First-principles data

Task: estimate the RPBE ΔSCF on r2SCAN+rVV10 geometries result for a surface W atom (bonded to 10 W, and to N of the adsorbate; 0.1 Å above the adsorbate-free surface's top heavy atom) beside intact adsorbed SiMe3(NHSiMe3) on clean W(110) (surface coverage 0.88 nm⁻²) (remark: its lab check passed, but had no case like this; at best metastable, as a reacted form is lower).
Answer: binding energy E$_b$ of the tungsten 4f7/2 level with respect to the Fermi energy after calibration to one experimental line 31.33 eV and E$_B$(W 4f7/2) − E$_B$(substrate W 4f7/2) -0.06 eV